Simulation summary

## TaMoS3Se in Cm, F substituting for S (site 1 of 3), 1 in 18
r2SCAN+D3(BJ) results
density of states within about 0.4 eV of the Fermi energy: 0.429 states/eV per atom

## δ-Pd2Al3 in P-3m1
r2SCAN meta-GGA results
density of states within about 0.4 eV of the Fermi energy: 0.225 states/eV per atom

## trigonal Ba3Ta2CrO9 in P-3m1
r2SCAN meta-GGA results
density of states within about 0.4 eV of the Fermi energy: 0.143 states/eV per atom
spin polarization P close to the Fermi level: -64.96 %
maximum spin magnetic moment on a single atom: 2.316 μB

## rhombohedral PtTe in R-3m, tin-on-platinum substitution, Sn doping level: 7.14%
r2SCAN meta-GGA results
density of states within about 0.4 eV of the Fermi energy: 0.443 states/eV per atom

## tetragonal La5CSe4 in I4
DFT (PBEsol) results
density of states within about 0.4 eV of the Fermi energy: 0.465 states/eV per atom

## tetragonal Sr2PtNi3Ge4 in P-4m2
HSE06 hybrid DFT results
density of states within about 0.4 eV of the Fermi energy: 0.403 states/eV per atom

## tetragonal Zr3Co2Zn in P4/mmm
DFT (PBEsol) results
density of states within about 0.4 eV of the Fermi energy: 0.928 states/eV per atom

## trigonal TiHf4NbC6 in P3m1, zirconium-on-hafnium substitution (site 1 of 4), 1/16 substitution
DFT-LDA results
density of states within about 0.4 eV of the Fermi energy: 0.215 states/eV per atom

## monoclinic Ti2Se in C2/m
DFT (PBEsol) results
density of states within about 0.4 eV of the Fermi energy: 0.940 states/eV per atom

## orthorhombic Al5N2PSb2 in Imm2
optB88-vdW results
density of states within about 0.4 eV of the Fermi energy: 0.208 states/eV per atom

## tetragonal PdIn2 in I4/mcm
HSE06 hybrid DFT results
density of states within about 0.4 eV of the Fermi energy: 0.326 states/eV per atom

## orthorhombic CaMgSn in Pnma
DFT (PBEsol) results
density of states within about 0.4 eV of the Fermi energy: 0.198 states/eV per atom

## rhombohedral Ca2Pd3Ga in R-3m, neutral missing gallium atom, 24-atom supercell
HISS results
density of states within about 0.4 eV of the Fermi energy: 0.288 states/eV per atom

## monoclinic YRu2CP in C2/c, strontium-on-yttrium substitution, 1/6 substitution
HSE06 hybrid DFT results
density of states within about 0.4 eV of the Fermi energy: 0.296 states/eV per atom

## MoN in P63/mmc
MS2 results
density of states within about 0.4 eV of the Fermi energy: 0.386 states/eV per atom

## tetragonal La2Ir4Sn3Sb in P-4m2, neutral oxygen interstitial, 30-atom supercell
DFT (PBEsol) results
density of states within about 0.4 eV of the Fermi energy: 0.464 states/eV per atom

## epsilon-W2C
MS-PBEl results
density of states within about 0.4 eV of the Fermi energy: 0.540 states/eV per atom

## orthorhombic IrIn2BiO8 in Cmmm, neutral missing oxygen atom (next to 1 Bi and 2 In), 24-atom supercell
DFT (PBEsol) results
remark: not the ground state; doubtful: the moment doesn't fit the electron count, so bands are partly filled on this k-mesh
density of states within about 0.4 eV of the Fermi energy: 0.364 states/eV per atom
spin polarization P close to the Fermi level: -2.63 %
net μ_spin per cell: 2.484 μB
maximum spin magnetic moment on a single atom: 0.544 μB

## tetragonal ordered Ba2.5Sr0.5Mg2 in P4/mmm, lithium-on-magnesium substitution (site 1 of 2), 1/16 substitution
vdW-DF3-opt1 results
density of states within about 0.4 eV of the Fermi energy: 1.117 states/eV per atom

## D022 VAl3 in I4/mmm, Zr substituting for Al (site 1 of 2), 1 in 27
MS-PBEl results
remark: doubtful: the average over energy may be far from the value at the Fermi level itself, and can even change the other way
density of states within about 0.4 eV of the Fermi energy: 0.293 states/eV per atom

## rhombohedral Pt3Cu4 in R3
HSE12s results
density of states within about 0.4 eV of the Fermi energy: 0.419 states/eV per atom

## cubic Sn7C in P-43m
vdW-DF-cx results
density of states within about 0.4 eV of the Fermi energy: 0.379 states/eV per atom
mixing enthalpy (reference states: Sn and C, both in space group Fd-3m): 380.8 meV per atom

## monoclinic Cu2GeTe3 in Cc
HSE06 hybrid DFT results
density of states within about 0.4 eV of the Fermi energy: 0.042 states/eV per atom

## monoclinic Ba3Zn2Sn2 in C2/m
r2SCAN meta-GGA results
density of states within about 0.4 eV of the Fermi energy: 0.559 states/eV per atom

## rhombohedral Mn3Fe3Co5Si5 in R3m
DFT (PBEsol) results
density of states within about 0.4 eV of the Fermi energy: 0.540 states/eV per atom
spin polarization P close to the Fermi level: 76.36 %
maximum spin magnetic moment on a single atom: 2.746 μB

## rutile VO2 in P4_2/mnm, gallium-on-vanadium substitution, 1/8 substitution
r2SCAN meta-GGA results
density of states within about 0.4 eV of the Fermi energy: 0.371 states/eV per atom
spin polarization P close to the Fermi level: 99.19 %
net μ_spin per cell: 6 μB
maximum spin magnetic moment on a single atom: 1.138 μB

## tetragonal La2Ir3AgGa4 in P-4m2, neutral missing gallium atom (site 2 of 3), 30-atom supercell
DFT (PBEsol) results
density of states within about 0.4 eV of the Fermi energy: 0.634 states/eV per atom

## cubic SrMgRh4 in F-43m, copper-on-rhodium substitution, Cu doping level: 25%
DFT (PBEsol) results
density of states within about 0.4 eV of the Fermi energy: 0.952 states/eV per atom

## SrGa2Al6 in P4/mmm, neutral Ga vacancy, 36-atom cell
rMS-RPBEl results
remark: doubtful
density of states within about 0.4 eV of the Fermi energy: 0.394 states/eV per atom

## monoclinic BaAgAlGaSn in C2
BEEF-vdW results
density of states within about 0.4 eV of the Fermi energy: 0.367 states/eV per atom

## monoclinic Ni3RuCo4Si3Ge in Pm
HSE06 hybrid DFT results
density of states within about 0.4 eV of the Fermi energy: 0.265 states/eV per atom
spin polarization P close to the Fermi level: -5.97 %
maximum spin magnetic moment on a single atom: 1.908 μB

## tetragonal TiPt9Pd2 in P4/mmm, cadmium-on-palladium substitution, 1/4 substitution
r2SCAN meta-GGA results
density of states within about 0.4 eV of the Fermi energy: 0.953 states/eV per atom